| Formula | Symmetry | Case | Functional | Theoretical E$_{gap}$ [eV] | experiment |
|---|---|---|---|---|---|
| PtRbO$_{6}$I | P312, #149 | (11$\bar{2}$0) in-plane biaxial strain of +1.6%, no out-of-plane cell relaxation | HSE06 | 3.71 | - |
| wurtzite boron nitride | - | -4.5% uniaxial deformation along [11$\bar{2}$0], cell otherwise fixed | QSGW | 6.79 | unstrained BN (phase not stated): band gap = 6.4 eV (300 K, indirect) |